Simulation summary

Cu3Au-type TiPt₃, uniaxial ε_[001] = +1%, ε⊥ = 0 / r²SCAN / mean distance to the nearest neighbour 2.772 Å / shortest distance from Ti to its first shell of neighbours 2.772 Å / longest distance from Ti to its first shell of neighbours 2.786 Å
ZrTa₆C₇ (C2/m), (001)-plane biaxial strain: +3%, cell clamped out of plane / r²SCAN / mean distance to the nearest neighbour 2.264 Å / shortest distance from Zr to its first shell of neighbours 2.336 Å / longest distance from Zr to its first shell of neighbours 2.363 Å
Ga₂B₃N₅ (Cm), (010)-plane biaxial strain: +1.5%, cell clamped out of plane / HSE / mean distance to the nearest neighbour 1.652 Å / shortest distance from N to its first shell of neighbours 1.560 Å / longest distance from N to its first shell of neighbours 1.710 Å
B2 MnPd, (111)-plane biaxial strain: -3%, cell clamped out of plane / GGA-PBEsol (remark: not the ground state) / mean distance to the nearest neighbour 2.587 Å / shortest distance from Mn to its first shell of neighbours 2.587 Å / longest distance from Mn to its first shell of neighbours 2.658 Å
MnCo7 (Fm-3m), +2% biaxial strain in the (001) plane, other dimensions held / GGA-PBEsol / mean distance to the nearest neighbour 2.473 Å / shortest distance from Mn to its first shell of neighbours 2.473 Å / longest distance from Mn to its first shell of neighbours 2.497 Å
In4GaAsSb4 (Imm2), +1.6% biaxial strain in the (001) plane, other dimensions held / r²SCAN / mean distance to the nearest neighbour 2.772 Å / shortest distance from As to its first shell of neighbours 2.721 Å / longest distance from As to its first shell of neighbours 2.722 Å
C₄H₆O₂Se₂ (P1̄), lattice fixed to that of C₄H₆O₂S₂ / HSE06+D3 / mean distance to the nearest neighbour 1.223 Å / mean distance from the Se site to its first shell of neighbours 1.955 Å
CrSbF₆ (R3̄), lattice fixed to that of MoSbF₆ / r²SCAN / mean distance to the nearest neighbour 1.964 Å / mean distance from the Cr site to its 6 nearest neighbours 1.930 Å
Cd₄HgS₄Te (Cm), (001)-plane biaxial strain: +1.6%, cell clamped out of plane / HSE / mean distance to the nearest neighbour 2.608 Å / shortest distance from S to its first shell of neighbours 2.575 Å / longest distance from S to its first shell of neighbours 2.607 Å
Ag₃Zn (Fm3̄m), lattice fixed to that of Li₃Zn / GGA-PBEsol / mean distance to the nearest neighbour 2.743 Å / mean distance from the Ag site to its 8 nearest neighbours 2.743 Å
P2-NaCoO₂, +3% shear, axes [11̄00] and [0001] / HSE / mean distance to the nearest neighbour 2.012 Å / shortest distance from Co to its first shell of neighbours 1.920 Å / longest distance from Co to its first shell of neighbours 1.930 Å
Ni₂CuTi₅ (Imm2), lattice fixed to that of Ni₂CuAl₅ / r²SCAN / mean distance to the nearest neighbour 2.573 Å / mean distance from the Ti site to its 12 nearest neighbours 2.660 Å